Hf3Zr2C4N [R-3m], S substituting for N, 1 in 4
functional: MACE-MPA-0 (machine-learned potential)
ΔE_sub: 1.29 eV

MoCo3Al2 [P4/mmm]
functional: EAM (force field)
remark: doubtful: it relaxed to a cell whose proportions differ from the given one's by over 8%
volume: 13.8 Å³ per atom